Calculated properties

Calculations on Cr3Co3B8 [No. 25] with r²SCAN yield a heat of formation of -0.31 eV/atom.

With r²SCAN, we obtain for La2Ni3PtSn4 [No. 115] an absorption cross section per particle volume (C_abs/V) for a small sphere immersed in water, 400 to 700 nm of 20 μm²/μm³ and an absorption cross section per particle volume (C_abs/V) for a small sphere immersed in water, 700 to 1350 nm of 7.7 μm²/μm³.